Computed values

| Formula | Space group | Method | Result |
|---|---|---|---|
| Rb2KAsF6 | Fm-3m | DFT (r2SCAN) | rubidium electric field gradient (V_zz) 0.00 ×10²¹ V/m²; potassium electric field gradient (V_zz) 0.00 ×10²¹ V/m²; arsenic electric field gradient (V_zz) 0.00 ×10²¹ V/m²; fluorine electric field gradient (V_zz) 6.28 ×10²¹ V/m²; electric field gradient asymmetry η at the fluorine nucleus 0.00 |
| tetragonal Mn4NiIrAl2 | No. 115 | DFT (r2SCAN) | imaginary part of the interband dielectric function at 3 eV 15; imaginary part of the interband dielectric function at 5 eV 8.0 |
| orthorhombic Ba2AgTe | No. 63 | r²SCAN+rVV10 | mean atomic volume 40.2 Å³/atom |
| orthorhombic WNi5Pt6 | No. 71 | DFT (r2SCAN) | density of states at the Fermi energy 0.68 per eV per atom |